Calculated properties

Formula, System, Theory, Remark, ¹¹⁵In C_Q [MHz]
low-density a-InGaZnO4 (ρ = 5.24 g/cm³), "In atom (bonded to 6 O; to 5 O without the defect; 2.45 Å from the defect) at interstitial H (charge +1; as a hydroxyl; nearest metals In at 2.4 Å, In at 2.6 Å, Ga at 2.9 Å, Ga at 3.0 Å and Zn at 3.2 Å)", HSE06 on r2SCAN geometries, "such values missed their lab check, which had only other elements; a learned potential made the glass", 222